First-principles data

formula & symmetry & system & functional & result \\
\hline
Sn$_x$Si$_{1-x}$Se$_2$ (x = 0.879) & P$\bar{3}$m1, #164 & random-alloy phase & r2SCAN+rVV10 & mean nearest-neighbor Sn–Se bond distance 2.71 Å; mean nearest-neighbor Si–Se bond distance 2.51 Å \\
In$_x$Al$_{1-x}$N (x = 0.5) & P6$_3$mc, #186 & random-alloy phase & r2SCAN & mean nearest-neighbor In–N bond distance 2.14 Å; mean nearest-neighbor Al–N bond distance 1.92 Å \\
In$_x$Y$_{1-x}$Te (x = 0.733) & Fm$\bar{3}$m, #225 & random-alloy phase & r2SCAN+rVV10 & mean nearest-neighbor In–Te bond distance 3.18 Å; mean nearest-neighbor Y–Te bond distance 3.09 Å \\
HfRh$_{1-x}$Co$_x$ (x = 0.5) & Pm$\bar{3}$m, #221 & random-alloy phase & r2SCAN & mean nearest-neighbor Hf–Rh bond distance 2.80 Å; mean nearest-neighbor Hf–Co bond distance 2.77 Å \\